First-principles data

Compound  Symmetry  Functional  Energy of formation [eV per atom]
LaIrGe₃  I4mm  DFT (r2SCAN)  -0.77
As2Te2Se  R-3m  HSE06+D3  -0.05
Y2Te3  Fddd  DFT (r2SCAN)  -1.70
NbPd₂Te₃  P2₁/m  optB86b-vdW  -0.41
TaNi₅Zn₂  I4/mmm  DFT (r2SCAN)  -0.30
YTa₃N₆  P2₁/m  DFT (r2SCAN)  -1.38
KDyTiO₄  Pbcm  DFT (r2SCAN)  -3.30
cesium lanthanum double tungstate  C2/c  hybrid DFT (HSE06)  -2.56
L10 PtZn  P4/mmm  r2SCAN+rVV10  -0.63
La₅IrPb₂  Pbam  r2SCAN+rVV10  -0.78
CePt₂Au₃  P6/mmm  DFT (r2SCAN)  -0.58
Y₃AsTe₂  I4/mmm  r2SCAN+rVV10  -1.68